Calculated properties

With r²SCAN, we obtain for Ta2Nb4As3Sb3 [Cm] an average DOS within approximately ±0.4 eV of the Fermi level of 0.311 states/eV per atom.
With PBEsol, we obtain for MoWIr₆Ge₈ [R3, No. 146] (P = 4 GPa) an average DOS within approximately ±0.4 eV of the Fermi level of 0.511 states/eV per atom.
With r²SCAN+rVV10, we obtain for ZrCoSi [Pnma, No. 62] an average DOS within approximately ±0.4 eV of the Fermi level of 0.651 states/eV per atom.
Calculations on Sr₈Ir₄CoPt₃ [R3m, No. 160] with rMGGAC yield an average DOS within approximately ±0.4 eV of the Fermi level of 0.545 states/eV per atom, a spin polarization near the Fermi level of -14.46 % and a highest spin moment of any atom of 1.891 μ_B.
Calculations on Pd9InSn2 [P4/mmm] with PBEsol yield an average DOS within approximately ±0.4 eV of the Fermi level of 0.625 states/eV per atom.
Calculations on Mo₃VSe₈ [Pmm2, No. 25] with r²SCAN yield an average DOS within approximately ±0.4 eV of the Fermi level of 0.326 states/eV per atom.
With revTPSS, we obtain for Ni₇AuSn₈ [P-3m1, No. 164] an average DOS within approximately ±0.4 eV of the Fermi level of 0.477 states/eV per atom.
Calculations on MnHg₃Se₄ [P-43m, No. 215] (spin polarization neglected) with LDA yield an average DOS within approximately ±0.4 eV of the Fermi level of 0.602 states/eV per atom and an energy difference ΔE with respect to the ferromagnetically initialised state of 615.3 meV per Mn atom.
With PBEsol, we obtain for Hf4Fe4Ir2Rh2AlIn3 [Fmm2] an average DOS within approximately ±0.4 eV of the Fermi level of 0.398 states/eV per atom.
With N12, we obtain for TiV₃Co₄Ge₄ [Pm, No. 6] an average DOS within approximately ±0.4 eV of the Fermi level of 0.902 states/eV per atom.
With MS0, we obtain for Ru₅Pt₂Si₂Ge₂ [P3m1, No. 156] (P = 20 GPa) an average DOS within approximately ±0.4 eV of the Fermi level of 0.507 states/eV per atom.
Calculations on HfTiZr₂O₂ [P1, No. 1] (P = 1.5 GPa) with PBEsol yield an average DOS within approximately ±0.4 eV of the Fermi level of 0.403 states/eV per atom.
With rev-vdW-DF2, we obtain for TiMo₃SSe₇ [Cm, No. 8] (P = 1 GPa) an average DOS within approximately ±0.4 eV of the Fermi level of 0.378 states/eV per atom.
With GAM, we obtain for Y₄GeBiSe₂ [P2/m, No. 10] an average DOS within approximately ±0.4 eV of the Fermi level of 0.307 states/eV per atom.
Calculations on WNi₂Si₃ [Pmc2₁, No. 26] (biaxially strained by +1.5% in the (100) plane) with LDA yield an average DOS within approximately ±0.4 eV of the Fermi level of 0.284 states/eV per atom.
With LDA, we obtain for BaAgNiAl₅ [C2/m, No. 12] (uniaxial [010] strain of +0.75%) an average DOS within approximately ±0.4 eV of the Fermi level of 0.326 states/eV per atom.
Calculations on CoAl₆Ge₂ [P-62m, No. 189] (P-62m configuration, 42% heteroatomic pairs) with LAK yield an average DOS within approximately ±0.4 eV of the Fermi level of 0.350 states/eV per atom.
Calculations on Fe₇Co₅PdNi [P4mm, No. 99] with PBEsol yield an average DOS within approximately ±0.4 eV of the Fermi level of 0.937 states/eV per atom, a spin polarization near the Fermi level of -63.49 % and a highest spin moment of any atom of 2.802 μ_B.
With rev-vdW-DF2, we obtain for MnGeTe₃ [R-3, No. 148] (↑↓↑↓ spin stacking of (10-10) planes) an average DOS within approximately ±0.4 eV of the Fermi level of 0.639 states/eV per atom, a highest spin moment of any atom of 3.046 μ_B and an energy difference ΔE with respect to the ferromagnetically initialised state of 54.25 meV per Mn atom.
With mBEEF, we obtain for Au₂SnSb [Pmc2₁, No. 26] an average DOS within approximately ±0.4 eV of the Fermi level of 0.411 states/eV per atom.
With TASK, we obtain for Hg₆Se₅Te [P-3m1, No. 164] (remark: doubtful) an average DOS within approximately ±0.4 eV of the Fermi level of 0.374 states/eV per atom.
With PBEsol+SOC, we obtain for Mn3Se4 [Fd-3m] an average DOS within approximately ±0.4 eV of the Fermi level of 0.511 states/eV per atom, a highest spin moment of any atom of 3.930 μ_B and a largest single-atom μ_orb (magnitude) of 0.025 μ_B.
Calculations on YMnC₂ [Cmcm, No. 63] (ferromagnetic alignment) with PBEsol yield an average DOS within approximately ±0.4 eV of the Fermi level of 0.438 states/eV per atom, a spin polarization near the Fermi level of -8.69 % and a highest spin moment of any atom of 1.485 μ_B.
Calculations on AuPbAs [P2₁3, No. 198] with WC yield an average DOS within approximately ±0.4 eV of the Fermi level of 0.485 states/eV per atom.
With TM, we obtain for Cu₅Co₇ [P3m1, No. 156] an average DOS within approximately ±0.4 eV of the Fermi level of 0.726 states/eV per atom, a spin polarization near the Fermi level of -54.43 % and a highest spin moment of any atom of 1.672 μ_B.
Calculations on MnNi₁₄Sn [P4/mmm, No. 123] with PBEsol yield an average DOS within approximately ±0.4 eV of the Fermi level of 1.356 states/eV per atom, a spin polarization near the Fermi level of -40.98 % and a highest spin moment of any atom of 3.177 μ_B.
With PBEsol+SOC, we obtain for LuB12 [Fm-3m] an average DOS within approximately ±0.4 eV of the Fermi level of 0.074 states/eV per atom.
With BEEF-vdW, we obtain for Ni₇AgIn₄ [Imm2, No. 44] (P = 10 GPa) an average DOS within approximately ±0.4 eV of the Fermi level of 0.634 states/eV per atom.
With r²SCAN+rVV10, we obtain for Y₃Cu₄Ge₄ [Immm, No. 71] an average DOS within approximately ±0.4 eV of the Fermi level of 0.218 states/eV per atom.
Calculations on RuFeCoGa [P4/nmm, No. 129] with HSE06 yield an average DOS within approximately ±0.4 eV of the Fermi level of 0.400 states/eV per atom, a spin polarization near the Fermi level of -23.61 % and a highest spin moment of any atom of 3.298 μ_B.
Calculations on AsSe [Cmc2₁, No. 36] (P = 4.5 GPa) with rev-vdW-DF2 yield an average DOS within approximately ±0.4 eV of the Fermi level of 0.386 states/eV per atom.
Calculations on Cs2Li4ReO6 [P-3m1] (on the lattice of Cs2Li4UO6) with LDA+U yield an average DOS within approximately ±0.4 eV of the Fermi level of 0.402 states/eV per atom, a spin polarization near the Fermi level of 36.23 % and a highest spin moment of any atom of 0.380 μ_B.